Computed values

Calculations on the first-order saddle point along the gas-phase abstraction path from ScBr₃ + CH₃ to ScBr₂ + CH₃Br (on the doublet surface) with ωB97X-D3(BJ) yield a breaking scandium–bromine bond distance of 2.45 Å, a Sc-Br Mayer bond order (breaking bond) of 0.97, an incipient C–Br bond distance of 2.26 Å and a Mayer bond index for the forming C-Br bond of 0.52.